First-principles data

dititanium nitride (No. 136), solute Au atoms, rich limits set by the pure elements or spontaneous vacancies, ignoring other compounds / optB86b-vdW on r²SCAN geometries (remark: not checked against measurements) / equilibrium E_a for interstitial diffusion from the ground-state site, Ti-rich 1.45 eV / equilibrium E_a for interstitial diffusion from the ground-state site, N-rich 3.40 eV
Ti5Si3 (P63/mcm), dissolved Ag, rich limits set by the pure elements or spontaneous vacancies, ignoring other compounds / optB86b-vdW on r²SCAN geometries (remark: not checked against measurements) / equilibrium E_a for interstitial diffusion from the ground-state site, Ti-rich 1.77 eV / equilibrium E_a for interstitial diffusion from the ground-state site, Si-rich 1.98 eV
TaN (P-6m2), dissolved Ru, rich limits set by the pure elements or spontaneous vacancies, ignoring other compounds / RPBE on r²SCAN geometries (remark: not checked against measurements) / equilibrium E_a for interstitial diffusion from the ground-state site, Ta-rich 9.15 eV / equilibrium E_a for interstitial diffusion from the ground-state site, N-rich 11.04 eV
nickel monosilicide (No. 62), solute Mo atoms, rich limits set by the pure elements or spontaneous vacancies, ignoring other compounds / RPBE on r²SCAN geometries (remark: not checked against measurements) / equilibrium E_a for interstitial diffusion from the ground-state site, Ni-rich 3.43 eV / equilibrium E_a for interstitial diffusion from the ground-state site, Si-rich 4.36 eV